## Ag4NiPd (Pmmm), on the lattice of PtPdAg4
WC results
electronic density of states near the Fermi level (within about 0.2 eV): 0.531 states/eV per atom

## MnSiY (P4/nmm)
LDA results
electronic density of states near the Fermi level (within about 0.2 eV): 0.883 states/eV per atom
spin polarization P close to the Fermi level: -31.13 %
max. atomic spin moment ms: 1.902 Bohr magnetons

## MoW5 (P4/mmm)
PBEsol results
electronic density of states near the Fermi level (within about 0.2 eV): 0.496 states/eV per atom
direction-averaged Drude plasma frequency: 7.596 eV
free-carrier plasma energy in the ab plane: 7.610 eV
ħω_p,c: 7.566 eV
⟨ρλ⟩ (orientational average): 7.948 10⁻¹⁶ Ω m²
ρ0λ within the basal plane: 7.997 10⁻¹⁶ Ω m²

## AuBiOS (Cmme)
LDA results
electronic density of states near the Fermi level (within about 0.2 eV): 0.044 states/eV per atom
arithmetic mean of the Voigt and Reuss shear moduli: 31.70 GPa
Young's modulus (Voigt–Reuss–Hill average): 86.23 GPa
Hill-averaged Poisson ratio: 0.360
polycrystalline longitudinal sound velocity: 3.676 km/s
polycrystalline transverse sound velocity: 1.719 km/s

## B19 IrW, -0.75% biaxial strain in the (100) plane
PBEsol results
electronic density of states near the Fermi level (within about 0.2 eV): 0.594 states/eV per atom
average band velocity magnitude at EF: 6.033 10⁵ m/s
energy relative to the unstrained structure: 3.721 meV per atom
average in-plane stress (σxx + σyy)/2 (tensile > 0): -5.714 GPa

## P2Pt3 (P-4m2)
r2SCAN+SOC results
electronic density of states near the Fermi level (within about 0.2 eV): 0.548 states/eV per atom

## Cu4IrMg2Pt (I4/mmm)
WC results
electronic density of states near the Fermi level (within about 0.2 eV): 0.324 states/eV per atom

## In3Te4 (R-3m), +0.75% uniaxial strain along [1-100]
rev-vdW-DF2 results
electronic density of states near the Fermi level (within about 0.2 eV): 0.225 states/eV per atom

## W2AlNi (Pmm2), on the lattice of W2IrNi
PBEsol results
electronic density of states near the Fermi level (within about 0.2 eV): 0.885 states/eV per atom
average band velocity magnitude at EF: 2.689 10⁵ m/s
direction-averaged Drude plasma frequency: 4.244 eV
⟨ρλ⟩ (orientational average): 9.549 10⁻¹⁶ Ω m²

## CoN2Ti4Zn (Amm2), -1.2% biaxial strain in the (010) plane
HISS results
electronic density of states near the Fermi level (within about 0.2 eV): 0.397 states/eV per atom
energy relative to the unstrained structure: 4.867 meV per atom
average in-plane stress (σxx + σyy)/2 (tensile > 0): -5.777 GPa

## Ag2CuPt3 (P-3m1), -2% uniaxial strain along [11-20]
OFR2 results
electronic density of states near the Fermi level (within about 0.2 eV): 0.416 states/eV per atom

## Ga2Ir2MgY (P-3m1)
SCAN+rVV10 results
electronic density of states near the Fermi level (within about 0.2 eV): 0.287 states/eV per atom

## GaHgIrRh (F-43m)
r2SCAN results
electronic density of states near the Fermi level (within about 0.2 eV): 0.336 states/eV per atom
average band velocity magnitude at EF: 6.594 10⁵ m/s

## AlHfSe (P4/nmm), on the lattice of HfGaSe
PBEsol results
electronic density of states near the Fermi level (within about 0.2 eV): 0.429 states/eV per atom
direction-averaged Drude plasma frequency: 4.358 eV
free-carrier plasma energy in the ab plane: 5.129 eV
ħω_p,c: 2.088 eV
⟨ρλ⟩ (orientational average): 16.19 10⁻¹⁶ Ω m²
ρ0λ within the basal plane: 12.91 10⁻¹⁶ Ω m²

## C2SiVW2 (Amm2)
r2SCAN+SOC results
electronic density of states near the Fermi level (within about 0.2 eV): 0.497 states/eV per atom

## Al2MoRhRu2 (P4mm)
r2SCAN results
electronic density of states near the Fermi level (within about 0.2 eV): 0.532 states/eV per atom
direction-averaged Drude plasma frequency: 5.346 eV
free-carrier plasma energy in the ab plane: 6.250 eV
ħω_p,c: 2.761 eV
⟨ρλ⟩ (orientational average): 10.23 10⁻¹⁶ Ω m²
ρ0λ within the basal plane: 7.308 10⁻¹⁶ Ω m²